compound; space group; method; result
K4Li3Tl2Ga3F18; P-3m1; r2SCAN; "depth of the hole polaron level 2.81 eV; stabilisation energy of the self-trapped hole relative to the delocalised hole 1.21 eV"
Cu2S3; P3m1; r2SCAN; "modulus of rigidity 23 GPa; elastic modulus (E) 65 GPa"
GeSi9; I-4; HSE06+D3; computed band gap 1.06 eV
CsLaIr4Ge2Si2; P4/mmm; r2SCAN; formation energy from the elements -0.75 eV per atom